Computed values

Calculations on ClF3 adsorbed on dried amorphous SiO2, with strained, exposed Si and 1.4 free OH per nm² (coverage 0.69 per nm², reacted: split into OFCl (with O from the surface, unbound) and 2 × F (on Si), 2 Cl-F bonds opened) with rev-vdW-DF2//r2SCAN+rVV10 (remark: the same calculation in r2SCAN+rVV10 missed its lab check; one small patch, and a learned potential made the glass; the surface is metastable, as it has a lower form; other products may be lower) yield an E_ads for reactive adsorption from the gas phase (negative if exothermic) of -4.18 eV.
Calculations on ClF3 on the bare (110) surface of rutile TiO2 (coverage 0.87 per nm², reacted: split into F2Cl (on O) and F (on Ti), 1 Cl-F bond opened) with ωB97M-V//r2SCAN+rVV10 (remark: not checked against measurements; depends on the slab's thickness; other products may be lower) yield an E_ads for reactive adsorption from the gas phase (negative if exothermic) of -1.84 eV.
With rev-vdW-DF2//r2SCAN+rVV10, we obtain for ZnMe2 adsorbed on bare Si(100), with buckled dimers (p(2×2)) (coverage 0.85 per nm², reacted: split into ZnCH3 (on Si) and CH3 (on Si), 1 Zn-C bond opened) (remark: the same calculation in r2SCAN+rVV10 missed its lab check) an E_ads for reactive adsorption from the gas phase (negative if exothermic) of -2.57 eV.
With rev-vdW-DF2//r2SCAN+rVV10, we obtain for acetic acid adsorbed on hydroxylated monoclinic HfO2(-111), with 2.3 terminal OH, 2.3 bridging OH and 2.3 H2O per nm² (coverage 0.76 per nm², reacted: split into C2H3O2 (on Hf) and H (on O), 1 O-H bond opened) (remark: not checked against measurements; other products may be lower) an E_ads for reactive adsorption from the gas phase (negative if exothermic) of -1.50 eV.